aqueous-phase hydrolysis of the In-Sb linkage by water in the In(OH)2(H2O)-SbH2 cluster representing InSb, pure-water hydrolysis, 3 explicit water molecules added | ωB97M-V/SMD//B3LYP-D4 (remark: this method missed its lab check; includes the metal's uptake of water; the metal may hold too few waters) | electronic energy of the first transition state relative to the separated reactants (2 In-O bonds form and In-Sb breaks) 50.7 kJ/mol | electronic energy of the intermediate relative to the separated reactants (with the bond broken and no new group other than water on the metal) 35.9 kJ/mol | electronic energy of the second saddle point (H transfer) relative to the separated-reactant asymptote 73.4 kJ/mol | electronic energy ΔE of the product complex referenced to the free reactants 7.3 kJ/mol
(Ca, Ge)-codoped w-GaN with Ca on 4.17% and Ge on 4.17% of cation sites, unstressed, disorder represented by a single Ga44Ca2Ge2N48 quasirandom cell | r2SCAN+rVV10 | average Bader charge of Ga 1.66 e | average Bader charge of Ca 1.44 e | average Bader charge of Ge 2.07 e | average Bader charge of N -1.67 e
CH3N(CH2)CH2* dissociation to CH3N(CH)CH2* + H* at the (111) surface of platinum | r2SCAN+rVV10//rev-vdW-DF2 (remark: the same calculation in rev-vdW-DF2 missed its lab check) | activation barrier relative to the adsorbed reactant 0.92 eV
niobium (110) surface, bare before adsorption, with 3.3 × 10¹⁴ I atoms/cm² adsorbed, removal of one surface atom as Nb(g), 0.92 nm² supercell | RPBE//r2SCAN+rVV10 (remark: not checked against measurements; an upper bound) | E_removal (easiest site found, any ligands from the surface) 7.34 eV
rhombohedral LaAlO3 [#167], N interstitial defect (N_i), chemical potentials referenced to the elemental phases | HSE06 (remark: a lower state may be missing; not checked against measurements) | defect formation enthalpy with the Fermi energy at midgap 5.72 eV | thermodynamically stable charge state at E_F = E_VBM + E_g/2 -1 e | defect formation energy of the +3 charge state for E_F at the valence band edge 0.91 eV | defect formation energy of the +2 charge state for E_F at the valence band edge 2.13 eV | defect formation energy of the 0 charge state for E_F at the valence band edge 5.79 eV | defect formation energy of the -1 charge state for E_F at the valence band edge 8.46 eV
tin segregated at the Mo(110)∥N-terminated wz-AlN(000-1) coincidence interface, Γ = 1/0.84 atoms/nm², 6:5 interface supercell, twisted by 19.5°, AlN lattice strained 1.4% and -0.6% | RPBE (remark: the same calculation in r2SCAN missed its lab check; an idealized interface, with no sites tried inside the AlN; includes a transfer of charge that parted faces wouldn't have) | change in Griffith work of interfacial separation per solute atom (Rice-Wang, negative if embrittling), solute on the AlN fracture surface -3.57 eV
Al [#225], He_i diffusion, p(He) = 1 bar, dilute-solution approximation, compound formation neglected | r2SCAN+rVV10 + harmonic transition-state theory on rescaled r2SCAN geometries and vibrations (remark: not checked against measurements; rough, as the barrier is comparable to kT) | log10 permeability in atoms/(m·s) at 100 °C -37.0 | log10 permeability in atoms/(m·s) at 400 °C -13.0 | log10 permeability in atoms/(m·s) at 800 °C -1.9
interstitial hydrogen near the SiO2/Ge(001) heterointerface, 5.6 Å into the amorphous SiO2 from interface 2, bonded to 1 O at charge +1, bonded to 1 Si at charge -1, Fermi level at the VBM of Ge, against H2 molecules | HSE06 (remark: one site in one model; its depth differs with its charge; not checked against measurements) | ΔH_f (q = +1) 0.44 eV
W2C [#162], Zn diffusing by the vacancy mechanism, substitutional on the W site, paired with a W vacancy, chemical potentials limited by the elemental phases or spontaneous vacancy formation, competing compounds neglected | PBEsol on r2SCAN geometries (remark: the same calculation in r2SCAN missed its lab check; diffusion in real samples may be far faster) | diffusion activation energy at the equilibrium vacancy concentration under W-rich conditions 4.57 eV | diffusion activation energy at the equilibrium vacancy concentration under C-rich conditions 4.47 eV
reaction Mo(CH2CHCH2)Cp(CO)2* → Mo(CH2CHCH2)Cp(CO)* + CO* on Mo(111) | RPBE//rev-vdW-DF2 | activation barrier relative to the adsorbed reactant 0.66 eV | apparent activation energy relative to the gas-phase reactant -1.39 eV
C [Fd-3m], Co on C's site, net spin 0 μB at charge +1 and 1 μB at charge 0 | HISS | configuration-coordinate difference ΔQ between the q = +1 and q = 0 equilibrium geometries 0.98 amu^½ Å | maximum displacement of any atom between the q = +1 and q = 0 geometries 0.10 angstrom
non-crystalline In–Ga–Zn oxide with [In]:[Ga]:[Zn] = 1:1:4, O atom (neighbours Ga at 1.90 Å (which has 4 O), Ga at 1.91 Å (4 O), Zn at 1.95 Å (4 O), Zn at 2.27 Å (4 O); 1.59 Å from the defect) at an O vacancy (charge +2; the missing O was bonded to 1 In, 1 Ga and 2 Zn; nearest metals Zn at 2.1 Å, Zn at 2.3 Å, Ga at 2.3 Å, In at 2.6 Å and Ga at 2.9 Å) | LAK ΔSCF on r2SCAN geometries (remark: not checked against measurements; a learned potential made the glass; without the cell's charged background, about 0.2 eV higher per unit of positive charge) | E_B(O 1s) − ⟨E_B(O 1s, defect-free film)⟩ 1.24 eV